First-principles data

Formula, System, Method, Remark, Result
CHCCO on Rh(100), -, RPBE//rev-vdW-DF2, the same calculation in rev-vdW-DF2 missed its lab check, "E_form (ref. CH₄(g), H₂O(g), H₂(g)) 4.49 eV"
OH adsorbed on Mo(321) with an I precoverage of 6.3 nm⁻², 1.11 nm² surface supercell, rev-vdW-DF2, this method missed its lab check on clean surfaces, formation energy with H₂O(g) and H₂(g) as reference states -1.18 eV; change in adsorption energy relative to the clean surface (positive = weaker binding) 0.63 eV